First-principles data

crystal, space group, case, measured, functional, remark, result
Mg2Zn2S3Se, P3m1, "neutral Mg-on-Zn antisite (next to 1 S and 3 Se), 32-atom cell", -, HSE06@PBE, -, computed maximum gap around the Fermi energy 3.056 eV; computed gap between the highest occupied and lowest unoccupied levels 3.056 eV
Sn5Si7, P1, "neutral Si vacancy defect (Vac_Si) (site 1 of 7), 24-atom host supercell, Sn-rich regime", -, DFT (LDA), doubtful: it includes the strain energy of another functional's geometry, formation enthalpy 1.0 eV
PbSi2C3, Imm2, "P dopant on a Si site (P_Si), substitution level 1/10", -, DFT (PBE), -, substitution energy 1.4 eV
BiCuSeO, P4/nmm, -, -, DFT (r2SCAN), doubtful: it includes the strain energy of another functional's geometry, enthalpy of formation -0.8 eV/atom
Ge4S2SeTe(0 1 0), Cm, 4.0 Å thick layer, -, DFT (PBEsol), -, electron affinity χ 4.0 eV
GaS, R-3m, "2D sheet, 2-layer", GaS (P63/mmc): ionisation energy = 6.5 eV, r2SCAN+rVV10, -, E_vac − E_VBM 6.2 eV
NbWMo2S8, P3m1, "neutral S vacancy defect (Vac_S) (site 6 of 8), 36-atom supercell", -, PBE+D3(BJ), -, mean density of states in a window of roughly ±0.4 eV centred on E_F 0.254 states/eV per atom
AgAl(11-20), R-3m, 7.4 Å thick layer, -, DFT (LDA), -, work function φ 4.6 eV